Computed values

Formula & Space group & Case & Method & Remark & Result \\
\hline
ZnGaInO$_4$ & P2/m, No. 10 & nitrogen–vacancy defect pair (N$_{\mathrm{O}}$–V$_{\mathrm{Zn}}$), with its cations ordered, on the O site with 2 Ga + 2 Zn neighbours at a mean 1.99 Å, net spin 2 μB at charge +1 and 1 μB at charge 0 & HISS & one charge is never the lowest (negative U); such values missed their lab check & E(q = +1, R$_{eq}$ of q = 0) − E(q = +1, R$_{eq}$ of q = +1) 1.52 eV; mean number of phonons emitted (Huang–Rhys factor) on relaxing in charge state +1 from the charge 0 geometry 41; 1D effective phonon energy ħΩ, charge +1, +1/0 CCD 34 meV; E(q = 0, R$_{eq}$ of q = +1) − E(q = 0, R$_{eq}$ of q = 0) 1.60 eV; mean number of phonons emitted (Huang–Rhys factor) on relaxing in charge state 0 from the charge +1 geometry 40; 1D effective phonon energy ħΩ, charge 0, +1/0 CCD 37 meV \\
aminated monoclinic HfO2(001), with 3.8 bridging NH2 and 3.8 bridging OH per nm² & - & surface Hf atom (bonded to 5 O and N, and to F of the adsorbate; 1.1 Å below the adsorbate-free surface's top heavy atom; Hf-O 2.08 to 2.32 Å, Hf-N 2.23 Å, Hf-adsorbate F 1.97 Å) beside reacted ClF3 (split into ClF (with no bond to the surface) and 2 × F (on Hf)), coverage 0.95 per nm² & HSE06 ΔSCF on r²SCAN+rVV10 geometries & its lab check passed, but had no case like this; the surface is metastable, as it has a lower form; other products may be lower; less sure for a transition metal in a compound & Hf 4f7/2 binding energy shift relative to the substrate peak 0.33 eV \\
zinc-blende ZnS & F$\bar{4}$3m, No. 216 & scandium replacing zinc, in its lowest form at each charge & DFT (r2SCAN) & not checked against measurements & minimum principal component of the elastic dipole tensor for q = 0 (positive = expansive) 5.3 eV; median of the three elastic dipole tensor eigenvalues for the defect with charge 0 (positive when the crystal tends to expand) 5.3 eV; highest principal component of the elastic dipole tensor, P$_{max}$ (charge state 0, positive for expansion of the host) 6.8 eV \\
gas-phase oxidative addition Pt(acac)2 + N2H4 → Pt(acac)2(NH2)2 & - & acac: acetylacetonate & transition-state theory with Eckart tunneling on PW6B95-D3(BJ)//ωB97X-D3(BJ) & the same calculation in ωB97M-V missed its lab check on rates; spin-contaminated; may be far slower at low pressure & log10 rate constant (cm3 molecule-1 s-1, 100 °C, high-P limit) -46.3; log10 rate constant (cm3 molecule-1 s-1, 200 °C, high-P limit) -39.4; log10 rate constant (cm3 molecule-1 s-1, 300 °C, high-P limit) -34.8; log10 rate constant (cm3 molecule-1 s-1, 400 °C, high-P limit) -31.6 \\
bare (010) face of beta-Ga$_2$O$_3$ & - & O atom (in ClMoO2; bonded to Mo, and to Ga of the surface) of reacted MoO2Cl2 (split into ClMoO2 (on Ga and O) and Cl (on Ga)), coverage 0.73 per nm² & PBEsol ΔSCF on r²SCAN+rVV10 geometries & its lab check passed, but had no case like this; the surface is metastable, as it has a lower form; other products may be lower & BE(O 1s) relative to E$_{vac}$ of the surface prior to adsorption (single-line experimental calibration) 537.06 eV; O 1s binding energy shift relative to the substrate peak 0.63 eV \\
α-cristobalite SiO$_2$(101) with a single-silanol density of 4.9 nm⁻² & - & band of the torsion of OH bonded to Si (one mode per cell) at the reacting site before the step O-HfCl3* + iPrOH → O-HfCl2(OiPr)* + HCl (earlier: HfCl4 binds at O-H and loses Cl as HCl), 1.6 nm² cell & DFT-PBEsol & not checked against measurements & infrared band strength per cell for out-of-plane polarisation 4.5 km/mol \\
one additional F atom incorporated in an amorphous Cu$_{50}$Ta$_{50}$ matrix & - & mean over cells, at the highest saddle of the easiest endless path & DFT (r2SCAN) & a learned potential made the glass & d$_{min}$(F–host) 2.07 Å; number of nearest neighbors of F 4.3 \\
the gas-phase dissociative ionization e⁻ + Ti(tBu)(OMe)3 → Ti(tBu)(OMe)2⁺ + OCH3 + 2 e⁻ & - & - & PBE0-D3(BJ)//ωB97X-D3(BJ) & not checked against measurements & 0 K thermochemical threshold energy 10.22 eV \\
IrSi & Pnma & Ni on Si's site & optB86b-vdW on r²SCAN geometries & not checked against measurements & Ni impurity formation energy, referenced to bulk Ni and bulk Si 2.66 eV \\
oxidation in aqueous solution of the Si-Si bond in SiHF-Si on an edge of a ten-silicon-atom cage capped with H, mimicking a (100) face, by H$_2$O$_2$ together with NH$_3$ & - & 3 further explicit waters, etchant at 1 mol/L, its parts already together, multistep oxidation & r²SCAN-D4/SMD//B3LYP-D4 & this method missed its lab check; in ωB97M-V/SMD it lies below a neighboring minimum, so is no barrier from that side & first transition-state free energy with respect to infinitely separated reactants (silicon–oxygen bond formation and hydrogen transfer, 25 °C) 20.4 kJ mol⁻¹ \\
Rh(CH$_2$CHCH$_2$)$_2$ adsorbed on the Rh(100) surface & - & - & rev-vdW-DF2 & this method missed its lab check & reaction energy of formation from solid rhodium, gaseous CH$_4$ and gaseous H$_2$ 3.99 eV \\
Ni & Fm$\bar{3}$m, No. 225 & freestanding nanowire (growth direction [100], diameter 0.59 nm), 9 atoms per repeat, 300 K, current along the wire & RPBE on rescaled PBEsol geometries & not checked against measurements & G$_{ball}$ 4.37 G₀; conductance per unit cross-section in the ballistic limit 1.19 ×10¹⁵ S/m²; area-normalized ballistic conductance relative to bulk 0.676; σ/σ$_{bulk}$ in the constant relaxation time approximation with τ = τ$_{bulk}$ 0.736; percentage of ballistic conductance carried by majority-spin electrons 46 % \\
baddeleyite (ZrO$_2$) & - & sulfur replacing oxygen, charge +3, spin 1/2, on the O site with 3 Zr at a mean 2.09 Å, about C1 symmetry, nucleus: O with 4 Zr at 2.12 to 2.31 Å, 2.89 Å from the atom with the most spin & r²SCAN on HSE06 geometries & this charge is never the stable one & nuclear quadrupole coupling constant of ¹⁷O -0.70 MHz; spin density integrated over the atom's Voronoi cell 0.026 electrons \\
Al$_2$Cu & I4/mcm, No. 140 & C16 structure, in tension along [110], other stresses relaxed & DFT (r2SCAN) & past the first instability in r2SCAN & Cauchy stress at 5% tensile strain 6.51 GPa; Cauchy stress at 7.5% tensile strain 9.36 GPa; Cauchy stress at 10% tensile strain 12.1 GPa; Cauchy stress at 12.5% tensile strain 13.7 GPa \\
Al diffusion along the Σ13 (510)[001] symmetric tilt grain boundary in fcc Cu & - & - & DFT (r2SCAN) & this method missed its lab check; may depend on the cell's width & Al interstitial/interstitialcy migration energy, [1$\bar{5}$0] direction 1.97 eV \\
GaN & - & calcium–indium defect pair (Ca$_{\mathrm{Ga}}$–In$_{\mathrm{Ga}}$), charge +1, spin 1, about Cs symmetry, nucleus: Ga with 4 N at 1.93 to 1.96 Å, 1.96 Å from the atom with the most spin, mean of 2 alike & DD-PBE0 on HSE06 geometries & - & ⁶⁹Ga quadrupole coupling constant 20.8 MHz; spin density integrated over the atom's Voronoi cell -0.007 electrons \\
reaction CH3C(C)C(C)CH3* → 2 CH3CC* on Ru/Si-terminated CsCl-type RuSi(110) precovered with 14.4 Si per nm² & - & 0.97 nm² cell & RPBE//rev-vdW-DF2 & not checked against measurements; the surface itself rearranges; the layer rearranges into a higher form than its reference, and a lower one may exist & energy of reaction with all species adsorbed separately 1.69 eV \\
amorphous InGaO_x (In/Ga = 2/1) & - & In atom (bonded to 5 O; to 6 O without the defect; 2.48 Å from the defect) at an O vacancy holding one H (charge +1; as H on metal; the missing O was bonded to 4 In; nearest metals In at 2.0 Å, In at 2.3 Å, In at 2.4 Å, In at 2.5 Å and In at 3.3 Å) & DFT (r2SCAN) & not checked against measurements; a learned potential made the glass; includes a lasting rearrangement of the glass; without the cell's charged background, about 0.2 eV higher per unit of positive charge; with the core hole its sign may differ & initial-state chemical shift of the In 1s binding energy from its mean in the defect-free film 0.33 eV; initial-state In 1s core-level shift (CLS) from the same atom's binding energy in the pristine structure -0.29 eV \\
SiH$_2$I adsorbed on the CO-precovered Si-terminated Mo$_3$Si(110) surface (3.0 CO/nm²) & - & 1.35 nm² cell & rev-vdW-DF2 & an adsorbed state may be short-lived & shortest Si-Mo distance (adsorbate Si, surface Mo) 2.49 Å; shortest Si(adsorbate)–Si(surface) bond length 2.65 Å; shortest H-Mo distance (adsorbate H, surface Mo) 1.85 Å; shortest I-Si distance (adsorbate I, surface Si) 2.87 Å; largest Si-H bond length inside the adsorbate 1.68 Å; intramolecular Si–I bond length of the adsorbed species 2.71 Å \\
non-crystalline In–Ga–Zn oxide with [In]:[Ga]:[Zn] = 1:3:6 & - & In atom (bonded to 6 O; to 5 O without the defect; 2.75 Å from the defect) at interstitial H (charge -1; as a hydroxyl; nearest metals Zn at 2.5 Å, Zn at 2.6 Å, In at 2.7 Å, In at 2.8 Å and In at 3.1 Å) & LAK on r²SCAN geometries & such values missed their lab check, which had only other elements; a learned potential made the glass; metals trap two of the electrons, and in HSE06 such forms are almost never as stable as charge +1 & ¹¹⁵In quadrupolar coupling constant C_Q 275 MHz \\
TaI$_5$ adsorbed on the N(CH$_3$)$_2$-precovered Si-terminated TaSi$_2$(10$\bar{1}$2) surface (3.9 N(CH$_3$)$_2$/nm²) & - & 1.53 nm² cell & RPBE//rev-vdW-DF2 & a rough estimate, and no saddle & barrier to passage of the molecule through the surface layer, measured from the gas phase 4.42 eV \\
reaction MoH2Cp2* → MoH2(Cp)* + (Cp)* on Si-terminated tetragonal MoSi2(112) precovered with 3.0 (Cp) per nm² & - & 1.65 nm² cell & rev-vdW-DF2 & the saddle has no imaginary mode on a rigid slab; the search may have missed a lower arrangement of the layer; a lower path may have been missed; DFT didn't follow the whole path & breaking Mo-C bond distance at the TS 3.83 Å; net Bader charge of the adsorbate at the transition state -0.38 e; ZPE(TS) − ZPE(reactant state) -0.15 eV \\
bare NiSi(010), in the setting Pnma, whose b is the shortest axis & - & surface Ni atom (bonded to 4 Si, and to C of the adsorbate; 0.3 Å above the adsorbate-free surface's top heavy atom; one of 2 alike) beside intact adsorbed dicobalt hexacarbonyl tert-butylacetylene, coverage 0.44 per nm² & RPBE ΔSCF on r²SCAN+rVV10 geometries & its lab check passed, but had no case like this; the thin slab distorts; the surface is metastable, as it has a lower form; partly dissociated, with a bond stretched by over 18%; its calibration, in a metal, may not carry over; a bond of the surface opens & BE(Ni 2p3/2) relative to the Fermi edge with single-line experimental calibration 853.22 eV \\
Pd$_2$Si & P$\bar{6}$2m, No. 189 & neutral palladium-site vacancy, rich limits set by the pure elements or spontaneous vacancies, ignoring other compounds & DFT (r2SCAN) & not checked against measurements & E$_f$ (Pd-rich) 1.58 eV; E$_f$ (Si-rich) 0.54 eV \\
amorphous InZnO_x (In/Zn = 1/2) & - & In atom (bonded to 5 O and 1 H; to 6 O without the defect; 2.13 Å from the defect) at an O vacancy holding one H (charge -1; as H on metal; the missing O was bonded to 3 In and 2 Zn; nearest metals In at 1.8 Å, Zn at 2.1 Å, In at 2.3 Å, In at 2.8 Å and Zn at 2.9 Å) & DFT (r2SCAN) & not checked against measurements; a learned potential made the glass; it may ionize in a larger cell; metals trap two of the electrons, and in HSE06 such forms are almost never as stable as charge +1; without the cell's charged background, about 0.2 eV higher per unit of positive charge; with the core hole its sign may differ & initial-state chemical shift of the In 1s binding energy from its mean in the defect-free film 0.23 eV; initial-state In 1s core-level shift (CLS) from the same atom's binding energy in the pristine structure 0.59 eV \\
ZrHfO$_4$ & Pc, No. 7 & carbon–nitrogen defect pair (C$_{\mathrm{O}}$–N$_{\mathrm{O}}$), polar orthorhombic phase, Hf and Zr in alternate (001) planes, charge 0, spin 1/2, on the O site with 2 Hf and 2 Zr at a mean 2.19 Å and the O site with 2 Hf and 2 Zr at a mean 2.19 Å, about C1 symmetry, nucleus: N with 1 C at 1.43 Å, 2 Zr at 2.15 to 2.17 Å and 2 Hf at 2.41 to 2.56 Å, part of the defect, 1.43 Å from the atom with the most spin & r²SCAN on HSE06 geometries & - & spin density integrated over the atom's Voronoi cell 0.154 electrons \\
amorphous In-Ga-Zn oxide (In:Ga:Zn = 3:2:1) & - & O atom (bonded to 3 In; to 4 In without the defect; 3.88 Å from the defect) at interstitial H (charge -1; as a hydroxyl; nearest metals In at 2.6 Å, Ga at 2.6 Å, In at 2.6 Å, In at 2.6 Å and Ga at 2.9 Å) & LAK on r²SCAN geometries & such values missed their lab check; a learned potential made the glass; it may ionize in a larger cell; metals trap two of the electrons, and in HSE06 such forms are almost never as stable as charge +1 & NQCC C_Q for ¹⁷O 3.38 MHz \\
amorphous GaZnO_x (Ga/Zn = 1/5) & - & O atom (bonded to 1 Ga and 3 Zn at 1.82 to 2.11 Å), defect-free, quenched sample 6 & DFT (r2SCAN) & such values missed their lab check; a learned potential made the glass & NQCC C_Q for ¹⁷O 2.48 MHz; quadrupolar asymmetry parameter η$_Q$ 0.49 \\
amorphous In-Ga oxide (In:Ga = 3:1) & - & In atom (bonded to 6 O; 3.39 Å from the defect) at an O vacancy holding two H (charge 0; as two H on metals; the missing O was bonded to 3 In and 1 Ga; nearest metals In at 2.1 Å, Ga at 2.2 Å, In at 2.3 Å, In at 2.4 Å and In at 3.3 Å) & HSE06 on r²SCAN geometries & such values missed their lab check, which had only other elements; a learned potential made the glass & ¹¹⁵In quadrupolar coupling constant C_Q 124 MHz \\
cleavage of one H atom from adsorbed NH$_2$ to form NH* and H* on the Sc/Si termination of ScSi(010) (axes chosen so that c < a < b) & - & - & r²SCAN+rVV10//rev-vdW-DF2 & the same calculation in rev-vdW-DF2 missed its lab check & activation energy from the adsorbed reactant 2.09 eV \\
Si & - & gold–chromium defect pair (Au$_{\mathrm{Si}}$–Cr$_{\mathrm{i}}$), charge 0, spin 3/2, about C3v symmetry, nucleus: Au with 4 Si at 2.32 to 2.50 Å and 1 Cr at 2.61 Å, part of the defect, 2.61 Å from the atom with the most spin & DD-PBE0 on HSE06 geometries & transition-metal guests' couplings missed their lab check; may be spin-contaminated; sensitive to the k-mesh; the orbital term is left out, and may be large & ¹⁹⁷Au Fermi contact term a$_{iso}$ 22.2 MHz; b(¹⁹⁷Au) (A$_∥$ = A$_{iso}$ + 2b) 2.79 MHz \\
Si2N2O & Cmc21 & N on O's site next to N on O's site, charge -1, spin 1/2, about Cs symmetry, nucleus: Si with 4 N at 1.70 to 1.73 Å, 1.7 Å from the atom with the most spin, mean of 2 alike & DD-PBE0 on HSE06 geometries & this charge is never the stable one; the isotropic part lacks core polarization & isotropic HFCC of ²⁹Si 34.8 MHz; ²⁹Si dipolar hyperfine coupling T (A∥ = a$_{iso}$ + 2T) -0.82 MHz \\